Computed values

beta-TiCu3; DFT-PBEsol; lattice constant a: 4.254 Å; lattice constant b: 5.363 Å; lattice constant c: 4.367 Å; density: 7.951 g/cm³; mean distance to the nearest neighbour: 2.513 Å
Ba2Mn2Rh2As3P [C2], at 1.5 GPa; DFT-r2SCAN; lattice constant a: 5.686 Å; lattice constant b: 12.40 Å; lattice constant c: 5.690 Å; density: 7.001 g/cm³; mean distance to the nearest neighbour: 2.519 Å; shortest distance from Rh to its first shell of neighbours: 2.259 Å
Cl [No. 139]; DFT-r2SCAN; density of states within about 0.2 eV of the Fermi level: 0.407 states/eV per atom; mean Fermi velocity: 12.17 10⁵ m/s
Al2 As2 O1 Rb2 [No. 12]; revM11; computed band gap: 6.72 eV
RbCrSe2O8 [P-3], spins parallel; PBE0-1/3; largest spin moment on one atom: 2.856 μB
Ba2 Ir1 Ni1 O6 [No. 225]; DFT-r2SCAN (remark: doubtful: the cell isn't fully relaxed); bulk modulus: 131 GPa
Al6 Co1 Rh5 [No. 65]; DFT-PBEsol; elastic Debye temperature: 524.7 K
Cs1 Hg2 Sb2 Tl1 [No. 164]; vdW-DF2; shear modulus (Hill average): 9.05 GPa; Young's modulus (Hill average): 23.26 GPa; elastic constant C11: 40.53 GPa; elastic constant C12: 19.83 GPa; elastic constant C13: 10.50 GPa; elastic constant C33: 18.00 GPa
Cs6TeSO8F2 [F-43m], -3% biaxial strain in the (111) plane; DFT-PBEsol; computed smallest direct gap: 2.386 eV
Mo1 Nb1 Se6 W1 [No. 8], biaxial ε∥ = -1%, (010) plane; rVV10; computed band gap: 0.00 eV
As1 In2 Sn1 [No. 194]; DFT-r2SCAN; density of states within about 0.2 eV of the Fermi level: 0.394 states/eV per atom
Ca2 O4 Pb1 [No. 139]; evGW0@r2SCAN; computed smallest direct gap: 3.326 eV